Computed values

We ran PBEsol on polar orthorhombic (Pca21) Hf0.5Zr0.5O2 with Ba on 6.25% of the cation sites and compensating vacancies on 3.12% of the O sites ((001) film at +2% biaxial strain, one quasi-random Hf15Zr15Ba2O62 cell, lowest unconstrained path found for polarization reversal in 32 formula units) (remark: not checked against measurements) and found that its polarization switching barrier is 29.6 meV per formula unit.
When F- and NH-bearing amorphous Si<sub>3</sub>N<sub>4</sub>, restructured, with 3.4 HF/nm² adsorbed (surface area of 1.16 nm² per cell) is calculated with r2SCAN+rVV10 (remark: a rebuilt layer, which a real surface needn't reach; one patch of a glass that a learned potential made), the mean net Bader charge before modification, lifted surface N atoms bonded to 1 added H atoms is -2.00 e and the final mean Bader charge on lifted surface N with 1 bonds to added H is -1.61 e.
When an ordered monolayer of the thiol C11H22S (R-SH → RS* + ½ H2, R = undec-10-enyl) on clean (110) facet of RuAl is calculated with rev-vdW-DF2 (remark: this kind of calculation missed its lab check; r2SCAN+rVV10's magnetism here may be an artefact), the grafting density giving the lowest per-molecule energy (of 3.19, 3.99 and 5.32) is 3.99 molecules/nm².
We ran harmonic transition-state theory on rev-vdW-DF2 on the reaction H2* + Cl* → HCl* + H* on Al-terminated Al3Ta(110) precovered with 8.6 Cl per nm² (in-plane cell area 1.4 nm²) (remark: this method missed its lab check on clean surfaces' barriers; the surface itself rearranges; the layer rearranges into a lower form than its reference; the layer has a lower arrangement that the search missed; may include a further rebuilding of the surface) and found that its log10 k<sub>b</sub> (s⁻¹ per site, unit coverages) at 300 °C is -2.3.
When the band of the skeletal bend at C bonded to Ni, O and Rh (mixed with the skeletal bend at Ni bonded to three C and three Rh; skeletal bend at Rh bonded to C, Ni and 9 Rh; the higher in wavenumber of 2 such; 3 modes per cell) at the reacting site after the step Ni(CO)4 → Ni(CO)3* + CO* on uncovered (111) face of rhodium (in-plane cell area of 1.0 nm²) is calculated with r2SCAN+rVV10 (remark: not checked against measurements; the product may have lower forms), the absolute IR intensity A per cell (E-field perpendicular to the surface) is 3.7 km/mol.
We ran DD-r2SCAN on Mg on Al's site next to Y on Al's site in alpha-Al2O3 (R-3c) (in its lowest form at each charge) (remark: not checked against measurements) and found that its relaxation volume in charge state -1 with the Fermi level at the valence band maximum is 18.0 Å3, its charge-state -1 relaxation volume, Fermi level pinned to the conduction band edge is 9.9 Å3, its dE_f/dε_∥ ((001) biaxial strain, tension positive, charge state -1, E<sub>F</sub> = E<sub>VBM</sub>) is -659 meV/%, its strain derivative of the defect formation energy for uniaxial stress along [100] (tensile strain positive), charge state -1, E<sub>F</sub> at the VBM, minimum over defect orientations is -249 meV/% and its max. dE_f/dε over orientations (uniaxial stress ∥ [100], tensile ε > 0, q = -1, E<sub>F</sub> = E<sub>VBM</sub>) is -217 meV/%.
When an O atom (bonded to 2 Ga and 1 Zn; 3.08 Å from the defect) at an O vacancy (charge 0; the missing O was bonded to 2 Ga and 1 Zn; nearest metals Ga at 1.7 Å, Ga at 1.7 Å, Zn at 2.8 Å, Ga at 3.2 Å and Ga at 3.3 Å) in amorphous In-Ga-Zn oxide (In:Ga:Zn = 1:3:2) is calculated with LAK on r2SCAN geometries (remark: such values missed their lab check; a learned potential made the glass), the oxygen-17 quadrupolar coupling C_Q is 4.96 MHz.
We ran PBEsol on the band of the Sn-H stretch of SnH bonded to three Si (one mode per cell) at the reacting site before the step H* + H* → H2(g) (at the two atoms of one dimer (Si-H and Sn-H)) on otherwise uncovered (001) face of silicon in its 2×1 reconstruction (in-plane cell area of 2.4 nm²) (remark: not checked against measurements) and found that its absolute IR intensity A per cell (E-field perpendicular to the surface) is 33 km/mol.
We ran r2SCAN on an ordinary Si-O bond near the interface of SiO<sub>2</sub> with Si(001) (0.7 Å into the amorphous SiO2 from interface 1, total charge 0, reaction: Si-O + NH3 → Si-NH2 + H-O) (remark: one path at one site in one model; the bonds that change differ from those named; more than one step, with one saddle converged; only H's modes are counted, with one too many at the saddle; not checked against measurements) and found that its ΔZPE of the forward barrier for H is -0.059 eV, its ZPE correction to the forward barrier (D) is -0.042 eV, its ZPE(transition state) − ZPE(final state) for hydrogen is -0.032 eV, its ZPE correction to the reverse activation energy (D) is -0.022 eV, its reaction-energy shift from zero-point motion for ¹H is -0.028 eV and its ZPE correction to the reaction energy (D) is -0.019 eV.
We ran transition-state theory on rev-vdW-DF2//r2SCAN+rVV10 on the reaction O-SiH3* + glycol → O-SiH2(OCH2CH2OH)* + H2 (co-reactant's ligand exchange; following O-H* + SiH3(NiPr2) → O-SiH3* + HNiPr2; the grafted Si is bonded to one O of the surface) on (101) surface of α-cristobalite SiO<sub>2</sub> with 4.9 Q³ silanols per nm² (in-plane supercell area of 1.63 nm²) (remark: r2SCAN+rVV10 missed its lab check on barriers; a higher saddle may lie on the way) and found that its log10(k/s⁻¹) from the adsorbed state at 300 °C is 1.0 and its log10(k/s⁻¹) from the adsorbed state at 400 °C is 2.6.
When a Zn atom (neighbours O at 1.90, 1.96 and 2.00 Å; H at 1.64 Å; nearest metal Zn at 2.70 Å; 1.64 Å from the defect) at an O vacancy with one H 3.1 Å away (charge -1; as H on metal; the missing O was bonded to 1 In, 1 Ga and 2 Zn; the metals nearest to the vacant site are In at 1.7 Å, In at 2.1 Å, Zn at 2.2 Å, Ga at 2.7 Å and Zn at 3.2 Å) in amorphous In-Ga-Zn oxide (In:Ga:Zn = 1:1:2) is calculated with HSE06 ΔSCF on r2SCAN geometries (remark: not checked against measurements; a learned potential made the glass; metals trap two of the electrons, and in HSE06 such forms are almost never as stable as charge +1; includes a lasting rearrangement of the glass; without the cell's charged background, about 0.2 eV higher per unit of positive charge), the Zn 2p BE shift vs. mean Zn BE of the defect-free film is -0.23 eV.
When the surface reaction CoCl<sub>2</sub>_ad → CoCl_ad + Cl_ad on Si-terminated CoSi<sub>2</sub>(111) in the presence of 6.3 coadsorbed I per nm² (in-plane cell area 1.12 nm²) is calculated with optB88-vdW//rev-vdW-DF2 (remark: the same calculation in rev-vdW-DF2 missed its lab check on clean surfaces' barriers; the layer rearranges into a lower form than its reference; the layer has a lower arrangement that the search missed; the saddle has no imaginary mode on a rigid slab; counts from the reactant's rearranged layer; the top may be too high, as its layer is in a higher form than the reactant's), the activation energy (E<sub>a</sub>) relative to the adsorbed reactant state is 0.99 eV.
We ran r2SCAN+rVV10 with HSE06 band edges on Cu<sub>i</sub> in Bi<sub>3</sub>SbTe<sub>6</sub> (R-3m, rhombohedral) (chemically ordered alloy) (remark: a lower state may be missing; this method missed its lab check) and found that its highest stable charge state is 1 e and its minimum stable charge state is 0.00 e.
When the reaction Ti(CH3)Cl3* → Ti(CH2)Cl3* + H* on Al-terminated γ-TiAl(110) precovered with 8.8 CH3 per nm² (in-plane cell area 1.37 nm²) is calculated with harmonic transition-state theory on rev-vdW-DF2 (remark: this method missed its lab check on clean surfaces' barriers; the surface itself rearranges; the layer has a lower arrangement that the search missed; the search may have missed a lower arrangement of the layer; may include a further rebuilding of the surface; the layer is metastable; only an estimate, as no saddle converged; may be too fast, as any rise to the separated fragments isn't counted), the log₁₀ of the forward rate constant k<sub>f</sub> (s⁻¹) at 200 °C is 1.0, the log₁₀ of the forward rate constant k<sub>f</sub> (s⁻¹) at 300 °C is 3.1 and the log₁₀ of the forward rate constant k<sub>f</sub> (s⁻¹) at 400 °C is 4.6.
We ran HSE06 on a complex of a vanadium atom occupying a silicon lattice site and a carbon vacancy in 4H-SiC (4H polytype, charge 0, spin 1/2, on the hexagonal site of C and the hexagonal site of Si, about Cs symmetry, nucleus: V with 3 C at 2.05 Å, part of the defect and with the most spin) (remark: not checked against measurements) and found that its ⁵¹V quadrupolar coupling constant is 3.00 MHz and its EFG asymmetry parameter η is 0.83.
We ran r2SCAN+rVV10 on Si<sub>2</sub>Cl<sub>6</sub> on fluorinated TiO<sub>2</sub>(101) (anatase) carrying 5.2 terminal F and 5.2 bridging F per square nanometre (molecular adsorption, coverage 0.86 nm⁻²) and found that its q<sub>ads</sub> (Bader, net) is 0.05 e and its ΔE<sub>vac</sub> on adsorption is 0.01 eV.